First-principles data

r2SCAN+rVV10 predicts that the HgCdTe2 (001) [P-4m2] [zincblende (100)]/FeF2 (001) [P42/mnm] interface has a W_sep of 0.59 J m-2, a shortest interfacial contact distance of 2.75 Å and an interfacial dipole shift of 0.36 eV.

r2SCAN+rVV10 gives the ZrTe2 (0001) [P-3m1]/HfO2 (101) [P42/nmc] interface a shortest interfacial contact distance of 3.26 Å and an interfacial dipole shift of -0.06 eV.

r2SCAN+rVV10 with HSE06 band edges predicts that a CoGe (001) [C2/m]/CoAsS (010) [Pca21] Schottky contact (remark: this method failed a lab check: a barrier's change between two metals on one substrate) has an electron Schottky barrier of 0.82 eV and a hole Schottky barrier of 0.97 eV.

r2SCAN+rVV10 predicts that the CdP2 (100) [Pna21]/Al2O3 (11-23) [R-3c] interface has a W_sep of 0.98 J m-2, a shortest interfacial contact distance of 2.24 Å and an interfacial dipole shift of 0.37 eV.

r2SCAN+rVV10 predicts that the MoO2 (10-1) [P21/c]/Zr3AlN (001) [Cmcm] interface has a W_sep of 2.99 J m-2, a shortest interfacial contact distance of 1.93 Å and a contact potential difference of 1.23 eV.

r2SCAN with HSE06 band edges gives TaRh3 in contact with Si (100) (remark: this method failed its lab check) an electron Schottky barrier of 0.53 eV and a hole Schottky barrier of 0.59 eV.

r2SCAN+rVV10 predicts that the Pd5B2 (100) [C2/c]/AgInSe2 (101) [I-42d] interface has a shortest interfacial contact distance of 2.49 Å and an interfacial dipole shift of -0.88 eV.

r2SCAN+rVV10 predicts that I4/mmm NbPd3(112) on P63/mmc V2AlC(0001) has a W_sep of 5.23 J m-2, a shortest interfacial contact distance of 2.71 Å and a contact potential difference of -0.06 eV.

r2SCAN+rVV10 with HSE06 band edges gives an AgInTe2 (001) [I-42d]/Ga2Te5 (101) [I4/m] heterostructure a valence band offset Ev(AgInTe2) − Ev(Ga2Te5) of 0.23 eV and a conduction band offset Ec(AgInTe2) − Ec(Ga2Te5) of -0.47 eV.

r2SCAN+rVV10 with HSE06 band edges predicts that the PtTe/single-layer MoSi2N4 junction (remark: this method failed a lab check: a barrier's change between two contacts, against spectra) has an electron Schottky barrier of 1.089 eV and a hole Schottky barrier of 1.288 eV.

r2SCAN+rVV10 predicts that CuAu(101) on LiYF4(112) (scheelite structure) has an interfacial spacing d of 2.16 Å.

r2SCAN+rVV10 gives the AlInN2 (110) [Pmc21] [wurtzite (10-10)]/HfZrO4 (101) [P-1] [baddeleyite (-101)] interface a W_sep of 2.42 J m-2, a shortest interfacial contact distance of 1.80 Å and an interfacial dipole shift of -0.53 eV.

r2SCAN+rVV10 gives Cu (001) bonded to scheelite-type CaWO4 (001) an interfacial spacing d of 2.10 Å.

r2SCAN+rVV10 with HSE06 band edges predicts that the TaC (100)/single-layer SnSe junction (remark: the sheet didn't stay whole; this method failed a lab check: a barrier's change between two contacts, against spectra) has an electron Schottky barrier of 0.341 eV and a hole Schottky barrier of 1.204 eV.

r2SCAN+rVV10 gives the BaTiO3 (010) [Amm2]/SiGe (110) [F-43m] interface a W_sep of 1.78 J m-2, a shortest interfacial contact distance of 1.70 Å and an interfacial dipole shift of -1.39 eV.

r2SCAN predicts that Be on a-ZrO2 (remark: a learned potential made the glass; this method failed a lab check: effective work function on HfO₂) has a Φm,eff of 3.706 eV.

r2SCAN predicts that Hf5Ga3 in contact with CdSe (000-1) has a γ_int of -0.68 J m-2.

dielectric-dependent PBE0 predicts that a-LaTaO4 in contact with 4H-SiC (remark: a learned potential made the glass) has a calculated Eg of the dielectric of 5.797 eV.

r2SCAN+rVV10 gives the Sc5Si3 (0001) [P63/mcm]/GaP (111)B [F-43m] interface a shortest interfacial contact distance of 2.48 Å and an interfacial dipole shift of -1.46 eV.

r2SCAN+rVV10 gives the Th (111) [Fm-3m]/Fe4N (111) [Pm-3m] interface a W_sep of 3.64 J m-2, a shortest interfacial contact distance of 2.13 Å and a contact potential difference of -2.07 eV.

r2SCAN+rVV10 gives the TiO2 (112) [I41/amd]/Bi2Al4O9 (010) [Pbam] interface a W_sep of 0.21 J m-2, a shortest interfacial contact distance of 2.08 Å and an interfacial dipole shift of 0.93 eV.

r2SCAN predicts that MgRh on β-Ga2O3(-201) has a γ_int of -0.23 J m-2.

r2SCAN+rVV10 gives R-3c AlF3(10-14) on Pm-3m ScF3(110) a W_sep of 1.47 J m-2, a shortest interfacial contact distance of 1.80 Å and an interfacial dipole shift of 0.94 eV.

r2SCAN with hybrid band edges gives a-Mg0.8Al0.2O1.1 in contact with SiGe3 (remark: a learned potential made the glass; this method failed its lab check) a conduction band offset Ec(Mg0.8Al0.2O1.1) − Ec(SiGe3) of 1.978 eV and a valence band offset Ev(SiGe3) − Ev(Mg0.8Al0.2O1.1) of 3.273 eV.